First-principles data

Task: estimate the ωB97M-V//ωB97X-D3(BJ) result for bond scission in a free SiH3(NC4H8) molecule to form SiH3 and NC4H8 (ligand: pyrrolidino) (remark: not checked against measurements).
Answer: bond dissociation energy D_0 3.80 eV